First-principles data

the gas-phase reaction TiCp(NMe2)3 → TiCp(NMe2)2 + NMe2; r²SCAN-D4//PBE0-D3(BJ) (remark: not checked against measurements); BDE at 298 K 270.5 kJ/mol
tetragonal (P42/nmc) HfO2 with Si on 6.25% of the cation sites, clamped to the polar phase's (111) plane at -2% biaxial strain, in its own lowest orientation, one quasi-random Hf30Si2O64 cell; PBEsol (remark: the same calculation in r2SCAN+rVV10 missed its lab check; the tetragonal cell is distorted, and is tetragonal only on average); relative energy with respect to the ferroelectric Pca2_1 film -53.9 meV per formula unit
alpha-Si3N4, Pt interstitial, with the pure elements as reservoirs; rev-vdW-DF2 with HSE06 band edges (remark: a lower state may be missing; not checked against measurements); midgap formation energy 4.02 eV; most stable charge state with the Fermi level at midgap 0.00 e
an extra Cd atom in organosilicate glass (SiCOH) with two methyl groups to three Si, charge 0, mean over cells; r²SCAN (remark: not checked against measurements; the glass is a bond-switching model); diffusion barrier for 10 Å of travel starting at the global-minimum site 0.56 eV
amorphous Al2O3 with 7.2 OH/nm², tricarbonyl(trimethylenemethane)ruthenium adsorbed on a full inhibitor layer of bis(dimethylamino)dimethylsilane (bound by SiMe2(NMe2)2 + H* → SiC4H12N* + C2H7N; 1.8 per nm²), less one molecule per cell,, 1.11 nm² cell, gas at 10 Pa; transition-state theory on optB88-vdW//r²SCAN+rVV10 (remark: not checked against measurements; one patch of a glass that a learned potential made; the slab has a lower form; with estimated vibrations); log10 of the equilibrium fractional coverage by the intact molecule at 250 °C, ignoring reactions -5.2
an isolated pair of neutral Ar and Mn atoms, lowest electronic state found, relative to the separate atoms; scalar-relativistic MP2 (remark: not checked against measurements; less sure, as one determinant describes the pair poorly); interaction energy at a separation of 0.2 Å 8616.8 eV
4H-SiC (P6_3mc, hexagonal), complex of a C monovacancy and a B atom occupying a Si lattice site, on the hexagonal site of C and the quasi-cubic site of Si, net spin 1 μB at charge 0 and 0 μB at charge -1; HISS + one-dimensional multiphonon theory with HSE06 coupling (remark: such values missed their lab check badly, and real capture can be far faster); electron-capture cross section of the 0 charge state at room temperature, direct multiphonon process 3.9e-14 cm²
ZnInGaO4 (R3m, rhombohedral), Sn atom occupying an In lattice site, ordered model, charge +1, no free-carrier scattering, averaged over directions; PBEsol (partly with r²SCAN force constants) + T-matrix and Boltzmann transport (remark: the same calculation in r2SCAN missed its lab check on dopants that give free carriers; the defect's scattering is probably a little low; the real, disordered material conducts heat much less well); defect density threshold for 10% suppression of κ_ph at room temperature 5.1e+20 per cm³
Ni3Pb2S2 (R-3m, rhombohedral), r2SCAN structure; HSE06 + Boltzmann transport with a constant mean free path (remark: the same calculation in r2SCAN missed its lab check); Hall carrier concentration n_H at 295 K (from the magnitude of the mean R_H) 2.57 ×10²² cm⁻³; Hall mobility per nm of mean free path at 295 K 0.975 cm² V⁻¹ s⁻¹
La/Ta co-substituted HfO2 (monoclinic, P21/c) with cation fractions of 12.5% and 12.5%, respectively, stress-free, one quasi-random Hf24La4Ta4O64 cell; PBEsol (remark: not checked against measurements); computed energy band gap (counting any defect levels) 3.25 eV
surface reaction SiClCH3(a) → SiCH3(a) + Cl(a) on the Si termination of TiSi(210) (unit cell axes b < c < a); rev-vdW-DF2; length of the breaking Si-Cl bond in the transition state 2.74 Å; imaginary frequency of the transition state (magnitude, rigid slab) 70 cm^-1; Q_ads^TS (Bader, net) -0.55 e; change in forward activation energy on including zero-point energy -0.01 eV
α-cristobalite SiO2(101) slab with single (Q3) silanols at a coverage of 4.9 nm⁻², surface O atom (bonded to Si, and to Hf of the adsorbate; 0.3 Å below the adsorbate-free surface's top heavy atom) beside the adsorbed product of the step O-HfBr3* + H2O → O-HfBr2(OH)* + HBr (earlier: HfBr4 binds at O-H and loses Br as HBr), coverage 0.61 per nm²; r²SCAN+rVV10 (remark: the product may have lower forms); d(O–Si) 1.61 Å; O–Hf bond length to the adsorbate 1.93 Å